Calculated properties

- CaF2 in Pnma, neutral F vacancy (3-fold site), 24-atom cell: PBE0@PBE calculated max. energy gap near E_F 6.926 eV, calculated gap between the highest occupied and lowest unoccupied levels 2.341 eV, total spin moment per cell 1 μB, largest single-site spin moment (m_max) 0.033 μB; vs experiment: undoped CaF2 (Fm-3m): band gap 12.1 eV (bulk)